Simulation summary

r²SCAN predicts that SrMgAu<sub>5</sub> in I-4m2, no. 119 has a spectral reflectance R(λ) at 450 nm of 54 %, a spectral reflectance R(λ) at 550 nm of 70 %, a spectral reflectance R(λ) at 633 nm of 69 % and a spectral reflectance R(λ) at 650 nm of 68 %.
r²SCAN gives AgSnSe<sub>2</sub> in R-3m, no. 166 a spectral reflectance R(λ) at 450 nm of 36 %, a spectral reflectance R(λ) at 550 nm of 47 %, a spectral reflectance R(λ) at 633 nm of 49 % and a spectral reflectance R(λ) at 650 nm of 48 %.
r²SCAN predicts that Rh<sub>4</sub>AuZn<sub>5</sub> in P4/mmm, no. 123 has a spectral reflectance R(λ) at 450 nm of 57 %, a spectral reflectance R(λ) at 550 nm of 56 %, a spectral reflectance R(λ) at 633 nm of 57 % and a spectral reflectance R(λ) at 650 nm of 57 %.
r²SCAN gives SmCr<sub>2</sub>Si<sub>2</sub> in I4/mmm, no. 139 a spectral reflectance R(λ) at 450 nm of 44 %, a spectral reflectance R(λ) at 550 nm of 52 %, a spectral reflectance R(λ) at 633 nm of 52 % and a spectral reflectance R(λ) at 650 nm of 50 %.
r²SCAN gives Hf4RhZn3 in P4/mmm a spectral reflectance R(λ) at 450 nm of 52 %, a spectral reflectance R(λ) at 550 nm of 56 %, a spectral reflectance R(λ) at 633 nm of 57 % and a spectral reflectance R(λ) at 650 nm of 57 %.
r²SCAN gives SrFeAl<sub>3</sub> in Pm-3m, no. 221 a spectral reflectance R(λ) at 450 nm of 47 %, a spectral reflectance R(λ) at 550 nm of 48 %, a spectral reflectance R(λ) at 633 nm of 45 % and a spectral reflectance R(λ) at 650 nm of 44 %.
r²SCAN gives Ag<sub>7</sub>Zn<sub>2</sub>Al<sub>2</sub> in Imm2, no. 44 a spectral reflectance R(λ) at 450 nm of 63 %, a spectral reflectance R(λ) at 550 nm of 66 %, a spectral reflectance R(λ) at 633 nm of 74 % and a spectral reflectance R(λ) at 650 nm of 76 %.
r²SCAN predicts that Ag<sub>2</sub>Au<sub>3</sub>Zn<sub>3</sub> in Immm, no. 71 has a spectral reflectance R(λ) at 450 nm of 68 %, a spectral reflectance R(λ) at 550 nm of 74 %, a spectral reflectance R(λ) at 633 nm of 81 % and a spectral reflectance R(λ) at 650 nm of 83 %.
r²SCAN gives Mg<sub>2</sub>ScHf<sub>3</sub>N<sub>6</sub> in C2/m, no. 12 a spectral reflectance R(λ) at 450 nm of 21 %, a spectral reflectance R(λ) at 550 nm of 13 %, a spectral reflectance R(λ) at 633 nm of 8 % and a spectral reflectance R(λ) at 650 nm of 6 %.
r²SCAN gives Ba<sub>2</sub>GeSi in Amm2, no. 38 a spectral reflectance R(λ) at 450 nm of 42 %, a spectral reflectance R(λ) at 550 nm of 38 %, a spectral reflectance R(λ) at 633 nm of 39 % and a spectral reflectance R(λ) at 650 nm of 40 %.
r²SCAN gives Nb<sub>5</sub>Ga<sub>3</sub> in I4/mcm, no. 140 a spectral reflectance R(λ) at 450 nm of 55 %, a spectral reflectance R(λ) at 550 nm of 54 %, a spectral reflectance R(λ) at 633 nm of 53 % and a spectral reflectance R(λ) at 650 nm of 54 %.
r²SCAN predicts that Ca<sub>2</sub>Ag<sub>3</sub>Au<sub>2</sub> in C2/m, no. 12 has a spectral reflectance R(λ) at 450 nm of 59 %, a spectral reflectance R(λ) at 550 nm of 62 %, a spectral reflectance R(λ) at 633 nm of 63 % and a spectral reflectance R(λ) at 650 nm of 65 %.